Calculated properties

SrPdAl3 (space group Pnma) | r2SCAN | average Bader volume of Sr: 19.5 Å3 | average Bader volume of Pd: 33.4 Å3 | average Bader volume of Al: 16.5 Å3
RbLiV2O6 (space group C2/c) | r2SCAN | average Bader volume of Rb: 25.8 Å3 | average Bader volume of Li: 3.2 Å3 | average Bader volume of V: 7.8 Å3 | average Bader volume of O: 18.4 Å3
ScTiAl₄ (space group F4̄3m, cubic) | r2SCAN | average Bader volume of Sc: 12.2 Å3 | average Bader volume of Ti: 14.8 Å3 | average Bader volume of Al: 18.7 Å3
W2MoTe4Se2 (space group P3m1) | r²SCAN+rVV10 | average Bader volume of W: 15.8 Å3 | average Bader volume of Mo: 15.7 Å3 | average Bader volume of Te: 30.0 Å3 | average Bader volume of Se: 27.2 Å3
C24H24CuN6O14S2 (space group P-1) | r²SCAN+rVV10 | average Bader volume of N: 14.3 Å3 | average Bader volume of H: 4.0 Å3 | average Bader volume of Cu: 10.8 Å3 | average Bader volume of C: 8.6 Å3 | average Bader volume of O: 17.2 Å3 | average Bader volume of S: 23.6 Å3
BaSr₂Te₃ (space group P3̄m1, trigonal) | r²SCAN+rVV10 | average Bader volume of Ba: 29.1 Å3 | average Bader volume of Sr: 20.9 Å3 | average Bader volume of Te: 54.4 Å3
HfTiN (space group Cmmm, orthorhombic) | r2SCAN | average Bader volume of Hf: 17.5 Å3 | average Bader volume of Ti: 12.0 Å3 | average Bader volume of N: 11.9 Å3
Ba₂Cu₂Ga (space group Immm, orthorhombic) | r2SCAN | average Bader volume of Ba: 30.5 Å3 | average Bader volume of Cu: 24.3 Å3 | average Bader volume of Ga: 27.9 Å3